DFT results

Formula & Symmetry & Functional & Result \\
\hline
CsPbI2Cl & Pmn21 & r2SCAN & mean distance from Cl to its nearest neighbour 2.854 Å \\
Cs$_2$PtIClBr$_2$ & Pm & HSE06 & mean distance from Cl to its nearest neighbour 2.324 Å; mean distance from I to its nearest neighbour 2.598 Å \\
Zr$_2$BrCl$_3$I$_4$ & P1 & HSE06+D3 & mean distance from Cl to its nearest neighbour 2.322 Å \\